Computed values

Within DFT (PBEsol), a Zr dopant on a Ta site (Zr_{Ta}) in tantalum molybdenum nitride (TaMoN) [P4/nmm, No. 129] (sublattice concentration 1/8) is found to have a density of states within about 0.4 eV of the Fermi level of 0.281 states/eV per atom.
Within mBEEF, a neutral Au vacancy (7-fold site) in Au4In2Sb [P21/m] (28-atom cell) is found to have a density of states within about 0.4 eV of the Fermi level of 0.391 states/eV per atom.
Cu substituting for Ru in MgRu2B2 [P4/mbm] (1 in 12) was studied in HSEsol, where its density of states within about 0.4 eV of the Fermi level equals 0.180 states/eV per atom.
A Mn dopant on a Mo site (Mn_{Mo}) in intermetallic Ti2MoPd [P4/mmm, No. 123] (sublattice concentration 1/8) was studied in HSE06 hybrid DFT, where its density of states within about 0.4 eV of the Fermi level equals 0.464 states/eV per atom.
Within LAK, Ba2TiMnSe6 [P-3m1] is found to have a density of states within about 0.4 eV of the Fermi level of 0.273 states/eV per atom, a spin polarisation near the Fermi level of 47.22 % and a largest spin moment on one atom of 3.441 μB.
A Zr dopant on a vanadium site (Zr_{V}) in intermetallic Nb2VW [P4/mmm, No. 123] (sublattice concentration 1/8) was studied in HSEsol (remark: not the ground state; doubtful), where its density of states within about 0.4 eV of the Fermi level equals 0.982 states/eV per atom.
A neutral C vacancy in Zr4CO [Pnc2] (24-atom cell) was studied in DFT-LDA, where its density of states within about 0.4 eV of the Fermi level equals 0.753 states/eV per atom.
The neutral Pt vacancy (V_{Pt}) (site 2 of 4) in intermetallic Nb2CrPt9 [P4/mmm, No. 123] (calculated in a cell of 24 atoms) was studied in optPBE-vdW, where its density of states within about 0.4 eV of the Fermi level equals 0.664 states/eV per atom, its spin polarisation near the Fermi level equals 34.17 %, its net spin moment of the cell equals 8.172 μB and its largest spin moment on one atom equals 3.352 μB.
A neutral interstitial H atom (H_{i}) in intermetallic Rh2Cu5 [P-1, No. 2] (calculated in a cell of 28 atoms) was studied in HSE06 hybrid DFT, where its density of states within about 0.4 eV of the Fermi level equals 0.486 states/eV per atom.
Within r2SCAN+SOC, an In dopant on an Ag site (In_{Ag}) in intermetallic PtAg3 [Pm-3m, No. 221] (sublattice concentration 1/24) is found to have a density of states within about 0.4 eV of the Fermi level of 0.257 states/eV per atom.
A W dopant on a Mo site (W_{Mo}) (14-fold site) in intermetallic Mo5Cr4 [I4/mmm, No. 139] (20% W-doped) was studied in optB86b-vdW, where its density of states within about 0.4 eV of the Fermi level equals 0.800 states/eV per atom.
A neutral Sn vacancy (site 5 of 5) in Sn5C3Ge2 [P3m1] (30-atom cell) was studied in optB88-vdW, where its density of states within about 0.4 eV of the Fermi level equals 0.188 states/eV per atom.